DFT results

Within r2SCAN+rVV10, the tetragonal P42/nmc phase of Hf0.5Zr0.5O2 with Al (3.12% of cation sites) and Ga (3.12% of cation sites), charge-balanced by vacancies on 1.56% of the O sublattice (stress-free, one quasi-random Hf15Zr15AlGaO63 cell) (remark: the tetragonal cell is distorted, and is tetragonal only on average; the cell is held, and may deform if free; the atoms moved further after the cell was relaxed, which leaves some stress) is found to have an effective frequency of the polar phonons of 210 1/cm.
oxygen-deficient tetragonal ZrO2 (P42/nmc), 3.12% of O sites vacant with no charge compensation (clamped to the polar phase's (001) plane at +2% biaxial strain, in its own lowest orientation, Zr32O62 cell) was studied in r2SCAN+rVV10 (remark: the cell is held, and may deform if free; the atoms moved further after the cell was relaxed, which leaves some stress), where its effective frequency of the polar phonons equals 159 1/cm.
P42/nmc tetragonal ZrO2 containing 9.38% titanium on the metal sites (stress-free, one quasi-random Zr29Ti3O64 cell) was studied in r2SCAN+rVV10 (remark: the cell is held, and may deform if free), where its effective frequency of the polar phonons equals 210 1/cm.
Within r2SCAN+rVV10, Y-doped t-HfO2 (P42/nmc) with 6.25% cation substitution, 1.56% charge-compensating and 3.12% uncompensated O vacancies per O site (stress-free, one quasi-random Hf30Y2O61 cell) (remark: the cell is held, and may deform if free) is found to have an effective frequency of the polar phonons of 208 1/cm.
Within r2SCAN+rVV10, Al,F-codoped t-HfO2 (P42/nmc) with 12.5% Al on the cation sublattice and 6.25% F on the anion sublattice (stress-free, one quasi-random Hf28Al4O60F4 cell) (remark: the tetragonal cell is distorted, and is tetragonal only on average; the cell is held, and may deform if free) is found to have an effective frequency of the polar phonons of 226 1/cm.
Within r2SCAN+rVV10, monoclinic (P21/c) Hf0.5Zr0.5O2 with Gd on 12.5% of the cation sites, Ge on 6.25% of the cation sites and compensating vacancies on 3.12% of the O sites (stress-free, one quasi-random Hf13Zr13Gd4Ge2O62 cell) (remark: the cell is held, and may deform if free) is found to have an effective frequency of the polar phonons of 330 1/cm.
Within r2SCAN+rVV10, layer-ordered wurtzite AlN with Y on 25% of cation sites, filling one basal plane after the next adjacent one (stress-free, Al36Y12N48 cell) (remark: the cell is held, and may deform if free) is found to have an effective polar phonon frequency perpendicular to the c axis of 548 1/cm and an effective IR-active phonon frequency for E ∥ c of 557 1/cm.
Mg-doped t-Hf0.5Zr0.5O2 (P42/nmc) with 3.12% cation substitution, 1.56% charge-compensating and 3.12% uncompensated O vacancies per O site (stress-free, one quasi-random Zr16Hf15MgO61 cell) was studied in r2SCAN+rVV10 (remark: the tetragonal cell is distorted, and is tetragonal only on average; the cell is held, and may deform if free), where its effective frequency of the polar phonons equals 245 1/cm.